Computed values

An O atom (of a hydroxyl; neighbours Ga at 1.89 Å (which has 4 O), Zn at 2.01 Å (5 O); H at 0.971 Å; 0.97 Å from the defect) at interstitial H (charge +1; as a hydroxyl; nearest metals Zn at 2.2 Å, Ga at 2.4 Å, In at 2.7 Å, Ga at 2.8 Å and In at 2.9 Å) in InGaZnO4 (amorphous) was studied in DFT (r2SCAN) (remark: such values missed their lab check; a learned potential made the glass), where its nuclear quadrupole coupling constant C_Q of ¹⁷O equals -6.40 MHz and its electric field gradient asymmetry parameter equals 0.49.